Calculated properties

TaPtCu$_4$ (F-43m, no. 216) by r²SCAN+SOC -> ΔE$_f$ -0.20 eV atom⁻¹
FeCo3Pd2 (P3m1) by PBEsol (remark: without LO-TO splitting) -> highest-frequency Γ mode without LO–TO splitting 305 1/cm
Ta$_2$W$_2$MoS$_{10}$ (Cm, no. 8), 2D sheet, 1 layer by rVV10 -> ΔE$_f$ -0.93 eV atom⁻¹
Yb$_2$Pd$_2$In (P4/mbm, no. 127), $\mathrm{Mg_{In}}$, 1 in 6 by LDA (remark: doubtful: the average over energy may be far from the value at the Fermi level itself, and can even change the other way) -> density of states within about 0.4 eV of the Fermi energy 4.849 states/eV per atom